DFT results

Task: estimate the HISS result for an interstitial Rh atom (Rh_i) in monoclinic HfO2 (P2_1/c) (M_tot = 1 μ_B at q = +4, M_tot = 0 μ_B at q = +3) (remark: an unsure charge correction; the host also self-traps holes; such barriers missed their lab check, and real ones can be far lower).
Answer: classical capture barrier from the configuration-coordinate curves (hole capture at charge +3) 0.05 eV and Marcus capture barrier (hole capture at charge +3) 0.05 eV

Q: What does DD-r2SCAN give for Si on N's site in wurtzite GaN (P63mc) (net spin 0 μB at charge +3 and 1 μB at charge +2) (remark: it has rearranged away from the named sites; one charge is never the lowest (negative U); the same atoms are lower as another defect; such barriers missed their lab check, and real ones can be far lower)?
A: The classical capture barrier from the configuration-coordinate curves (electron capture at charge +3) is 0.83 eV, the Marcus capture barrier (electron capture at charge +3) is 0.77 eV, the classical capture barrier from the configuration-coordinate curves (hole capture at charge +2) is 0.45 eV and the Marcus capture barrier (hole capture at charge +2) is 0.37 eV.